Computed values

KBaSb [F-43m], temperature: 300
functional: r2SCAN
largest principal value of the r2SCAN BTE lattice thermal conductivity tensor at 300 K: 2.84 W m⁻¹ K⁻¹
average LTC at 300 K excluding isotope scattering, from r2SCAN Boltzmann transport calculations: 2.85 W m⁻¹ K⁻¹
proportion of heat-carrying phonon scattering due to four-phonon interactions in an r2SCAN BTE calculation at 300 K: 8 %
phonon mean-free-path at a normalised accumulated thermal conductivity of 0.5 at 300 K (Peierls–Boltzmann equation, r²SCAN): 33.8 nm

KPH2 [P21/m]
functional: r²SCAN+rVV10
crystallographic density Dx: 1.53 g/cm³
decomposition energy (negative if stable): -54 meV per atom
energy of cohesion: 2.64 eV per atom

orthorhombic K2ZnSn [#63]
functional: r²SCAN+rVV10
decomposition energy (negative if stable): -12 meV per atom

orthorhombic GaAlF6 [#74]
functional: r²SCAN, of the electrons alone, at long wavelengths
Δn: 0.013
refractive index n: 1.330

cubic La4Ga3 [#220]
functional: r2SCAN
volume: 29.6 Å^3/atom

hexagonal NaTaO2 [#194]
functional: a calculation of effective masses (r²SCAN on HSE06's structure, without spin-orbit coupling)
smallest principal effective mass of holes: 0.62 mₑ
mh* along the heaviest direction: 0.95 mₑ
hole density-of-states effective mass: 0.70 mₑ
energy separation to the next band at the valence band maximum: 0.68 eV
smallest energy separation to the next band among states near the valence band maximum: 0.43 eV

hexagonal MoTeSe [#186]
functional: HSE06+D3
theoretical lowest direct bandgap: 1.83 eV
crystallographic density Dx: 8.07 g/cm³
decomposition energy (negative if stable): 21 meV per atom

tetragonal Be10P2Se7 [#119]
functional: an independent-particle absorption spectrum (r²SCAN+rVV10, shifted to HSE06's gap)
independent-particle electronic dielectric constant: 6.32
static birefringence Δn (IPA): 0.025
static refractive index in the independent-particle approximation: 2.51
difference in optical absorption threshold between polarizations: 2.26 eV
theoretical offset of the absorption edge above Eg: 1.00 eV